DFT results

The V 2p3/2 core level of GdVO3 [Pnma] was studied in r2SCAN+U, where its binding energy from the valence band top equals 514.52 eV.

BaIn2 [Imma] was studied in DFT-r2SCAN, where its plasma energy equals 2.2 eV, its root mean square Fermi speed equals 0.55 ×10⁶ m/s, its coupling weighted logarithmic mean phonon energy equals 9.5 meV, its coupling weighted root mean square phonon energy equals 11 meV, its lambda times mean square phonon energy equals 22 meV² and its phonon energy below which half of lambda lies equals 9.6 meV.

Within DFT-r2SCAN, Fe3Ni4 [Immm] is found to have a rms displacement along one axis at 0 K (Fe) of 0.040 Å and a rms displacement along one axis at 0 K (Ni) of 0.040 Å.

Electrons in Mg2Ti3O8 [P63mc] was studied in r2SCAN+SOC, where its highest power factor over relaxation time (300 K) equals 23 ×10¹⁰ W/(m K² s), its highest power factor over relaxation time (600 K) equals 39 ×10¹⁰ W/(m K² s) and its highest power factor over relaxation time (900 K) equals 44 ×10¹⁰ W/(m K² s).